Q: What does MACE-MPA-0 (machine-learned potential) give for a Mg<sub>Be</sub> center in Sn<sub>2</sub>CdBeAs<sub>4</sub> [No. 121] (substituted fraction x = 1/5)?
A: The substitution energy is -0.35 eV.

Task: estimate the r²SCAN+rVV10 result for a Sn<sub>In</sub> center in Al<sub>3</sub>InN<sub>2</sub>P<sub>2</sub> [No. 6] (substituted fraction x = 1/4) (remark: doubtful: it includes the strain energy of another functional's geometry).
Answer: substitution energy 1.24 eV

Q: What does r²SCAN give for a Ru<sub>Mn</sub> center in Heusler Co<sub>2</sub>MnSi (substituted fraction x = 1/8)?
A: The substitution energy is 1.32 eV.

Q: What does r²SCAN give for an In<sub>W</sub> center in AlWO<sub>4</sub> [No. 65] (substituted fraction x = 1/4) (remark: doubtful: a missing or small moment may come from starting with too little spin, or none)?
A: The substitution energy is 1.87 eV.

Task: estimate the HSE06 result for a potassium-for-rubidium substitution in RbCuC$_{2}$ [#131] (on 1 of 8 sublattice sites) (remark: doubtful: it includes the strain energy of another functional's geometry).
Answer: substitution energy 0.03 eV

Task: estimate the r²SCAN result for a P<sub>C</sub> center (next to 4 Ge) in Ge<sub>6</sub>Si<sub>5</sub>C<sub>3</sub> [No. 8] (substituted fraction x = 1/6).
Answer: substitution energy -1.24 eV

Q: What does r²SCAN give for a N<sub>S</sub> center in ordered YTe<sub>0.5</sub>S<sub>0.5</sub> [No. 194] (substituted fraction x = 1/8) (remark: doubtful)?
A: The substitution energy is 1.46 eV.

Task: estimate the vdW-DF2 result for a Si<sub>As</sub> center in CuTl<sub>2</sub>AsO<sub>4</sub> [No. 4] (substituted fraction x = 1/4) (remark: doubtful: it includes the strain energy of another functional's geometry).
Answer: substitution energy -3.99 eV

Task: estimate the r²SCAN result for a Ge<sub>Pb</sub> center (next to 3 S and 3 Te) in Pb<sub>7</sub>S<sub>2</sub>Te<sub>5</sub> [No. 2] (substituted fraction x = 1/14) (remark: doubtful: the cells may differ in a second way, such as a distortion that only some of them made, so their differences needn't come from the stated change).
Answer: substitution energy 1.14 eV

Q: What does PBEsol give for a Pb<sub>Al</sub> center in purple plague (AuAl<sub>2</sub>) [No. 225] (substituted fraction x = 1/16)?
A: The substitution energy is 1.54 eV.

Q: What does PET-OMat-S (machine-learned potential) give for a Mn<sub>Co</sub> center (next to 4 Co and 8 Pt) in Pt<sub>4</sub>Co<sub>3</sub>Fe [No. 139] (substituted fraction x = 1/12)?
A: The substitution energy is -0.57 eV.

Q: What does r²SCAN+D3(BJ) give for a Bi<sub>Se</sub> center (site 1 of 2) in ordered GaSe<sub>0.5</sub>S<sub>0.5</sub> [No. 31] (substituted fraction x = 1/8) (remark: doubtful)?
A: The substitution energy is 2.53 eV.